Calculated properties

one I atom filling a single Si vacancy in the top atomic layer of the Si-terminated (110) facet of Mo₃Si
functional: rev-vdW-DF2
remark: this method missed its lab check on pure metals
substitution energy (I taken from gaseous HI minus ½ H2, Si returned to solid Si): -0.30 eV
segregation energy (from the like site 3.2 Å deep, negative if this site is favored): -4.91 eV

Ru(10-11) with one Ru atom 4.4 Å below the surface replaced by Cl
functional: rev-vdW-DF2
remark: this method missed its lab check on pure metals
substitution energy (Cl taken from gaseous HCl minus ½ H2, Ru returned to solid Ru): 4.31 eV

Si in place of one Cu atom 2.1 Å below the Cu(111) surface
functional: RPBE on rescaled rev-vdW-DF2 geometries
remark: the same calculation in rev-vdW-DF2 missed its lab check on pure metals
substitution energy (Si taken from solid Si, Cu returned to solid Cu): -0.16 eV
segregation energy (from the like site 4.1 Å deep, negative if this site is favored): 0.08 eV

Br_Si defect 2.3 Å beneath the Mo/Si-terminated tetragonal MoSi₂(110) surface
functional: r2SCAN+rVV10 on rescaled rev-vdW-DF2 geometries
remark: the same calculation in rev-vdW-DF2 missed its lab check on pure metals
substitution energy (Br taken from gaseous HBr minus ½ H2, Si returned to solid Si): 4.16 eV
segregation energy (from the like site 4.5 Å deep, negative if this site is favored): -0.28 eV

single substitutional F impurity in the surface plane of Pt(111), F relaxes off the site
functional: rev-vdW-DF2
remark: this method missed its lab check on pure metals
substitution energy (F taken from gaseous HF minus ½ H2, Pt returned to solid Pt): 1.50 eV
segregation energy (from the like site 4.6 Å deep, negative if this site is favored): -1.46 eV

Ru substituting for one Si atom in the top layer of the Co/Si-terminated CoSi(100) surface
functional: r2SCAN+rVV10 on rescaled rev-vdW-DF2 geometries
remark: the same calculation in rev-vdW-DF2 missed its lab check on pure metals; the slab may have a lower magnetic state; the clean slab may be magnetic
substitution energy (Ru taken from solid Ru, Si returned to solid Si): 2.37 eV

In in place of one Ir atom 0.7 Å below the stepped Ir(211) surface, In relaxes off the site
functional: r2SCAN+rVV10 on rescaled rev-vdW-DF2 geometries
remark: the same calculation in rev-vdW-DF2 missed its lab check on pure metals
substitution energy (In taken from gaseous InH3 minus 3/2 H2, Ir returned to solid Ir): -3.64 eV
segregation energy (from the like site 4.6 Å deep, negative if this site is favored): -2.19 eV

Ni/Si-terminated NiSi(111) with one Ni atom 4.0 Å below the surface replaced by W, axes b < a < c
functional: rev-vdW-DF2
remark: this method missed its lab check on pure metals
substitution energy (W taken from solid W, Ni returned to ferromagnetic solid Ni): 1.91 eV

substitutional B at the Si site 4.2 Å below the Si-terminated (011) surface of MnP-type RhSi, axes b < a < c
functional: rev-vdW-DF2
remark: this method missed its lab check on pure metals
substitution energy (B taken from gaseous BH3 minus 3/2 H2, Si returned to solid Si): 0.79 eV

In_Pt in PtSi(011) (Si-terminated, site depth 1.0 Å), axes b < a < c, In relaxes off the site
functional: r2SCAN+rVV10 on rescaled rev-vdW-DF2 geometries
remark: the same calculation in rev-vdW-DF2 missed its lab check on pure metals
substitution energy (In taken from gaseous InH3 minus 3/2 H2, Pt returned to solid Pt): -0.74 eV

Al/Ru-terminated RuAl(110) with one Al atom 4.2 Å below the surface replaced by Br
functional: RPBE on rescaled rev-vdW-DF2 geometries
remark: the same calculation in rev-vdW-DF2 missed its lab check on pure metals
substitution energy (Br taken from gaseous HBr minus ½ H2, Al returned to solid Al): 5.02 eV

substitutional Mg on one Si site 2.7 Å below the Si-terminated IrSi(011) surface, axes b < a < c
functional: r2SCAN+rVV10 on rescaled rev-vdW-DF2 geometries
remark: the same calculation in rev-vdW-DF2 missed its lab check on pure metals
substitution energy (Mg taken from solid Mg, Si returned to solid Si): 1.29 eV

In in place of one Si atom 3.5 Å below the Ni-terminated δ-Ni2Si(100) surface, axes b < a < c
functional: rev-vdW-DF2
remark: this method missed its lab check on pure metals; the clean slab may be magnetic
substitution energy (In taken from gaseous InH3 minus 3/2 H2, Si returned to solid Si): -0.18 eV

single substitutional P impurity in the surface plane of Nb(110)
functional: r2SCAN+rVV10 on rescaled rev-vdW-DF2 geometries
remark: the same calculation in rev-vdW-DF2 missed its lab check on pure metals
substitution energy (P taken from gaseous PH3 minus 3/2 H2, Nb returned to solid Nb): -2.25 eV
segregation energy (from the like site 4.6 Å deep, negative if this site is favored): -0.71 eV

Ge_Al in Al(111) (site depth 4.7 Å)
functional: r2SCAN+rVV10 on rescaled rev-vdW-DF2 geometries
remark: the same calculation in rev-vdW-DF2 missed its lab check on pure metals
substitution energy (Ge taken from solid Ge, Al returned to solid Al): 0.56 eV

single O-for-Co substitution 0.2 Å under the mixed Al–Co termination of CoAl(110), O relaxes off the site
functional: r2SCAN+rVV10 on rescaled rev-vdW-DF2 geometries
remark: the same calculation in rev-vdW-DF2 missed its lab check on pure metals; the slab may have a lower magnetic state; metastable, as the impurity lies lower away from the site
substitution energy (O taken from gaseous H2O minus H2, Co returned to ferromagnetic solid Co): -0.43 eV
segregation energy (from the like site 4.1 Å deep, negative if this site is favored): -2.24 eV